r²SCAN gives the (100) surface of Zr3Al2 (P42/mnm) (7.6 Å film) a calculated band gap E_g of 0.00 eV. When bulk Zr3Al2 (P42/mnm) is measured, the band gap is 0 eV (metallic, no gap).
HSE predicts that orthorhombic MgPd6Zn5 (Cmmm, No. 65) has a calculated band gap E_g of 0.00 eV.
HSE predicts that the (110) surface of CrMnAl2 (P4mm) (6.1 Å film) has a calculated band gap E_g of 0.00 eV.
DFT-LDA gives the (001) surface of tetragonal Ni4Rh3 (I4/mmm, No. 139) (12.2 Å thick film) a calculated band gap E_g of 0.00 eV.
HSE predicts that the (110) surface of tetragonal HfMoNiTi (P4mm, No. 99) (4.5 Å thick film) has a calculated band gap E_g of 0.00 eV.
r²SCAN predicts that the (100) surface of orthorhombic PdTa5 (Cmmm, No. 65) (9.2 Å thick film) has a calculated band gap E_g of 0.00 eV.
r²SCAN gives rhombohedral Al3Bi4Cd4GaTe4 (R3m, No. 160) a calculated band gap E_g of 0.00 eV.
HSE predicts that the (010) surface of Ca3Ag2Ge4 (C2/m) (6.5 Å film) has a calculated band gap E_g of 0.00 eV.